Computed values

According to PBE+D3(BJ), WMoS₃Se in No. 156 (+3% uniaxial strain along [1-100], other dimensions held) (remark: doubtful) has an electron effective mass of 0.62 m0.
According to Stillinger-Weber (force field), Cd₂HgZnSe₄ in No. 156 (remark: without LO-TO splitting) has a highest-frequency Γ mode without LO–TO splitting of 312 1/cm.
At the SevenNet-0 (machine-learned potential) level, SnGe6Pb in P3m1 (remark: without LO-TO splitting) shows a highest-frequency Γ mode without LO–TO splitting of 200 1/cm.
According to rigid-ion Morse (force field), Ba₂SrCaTi₄O₁₂ in No. 139 (-2% biaxial strain in the (110) plane) has a volume of 11.9 Å³ per atom.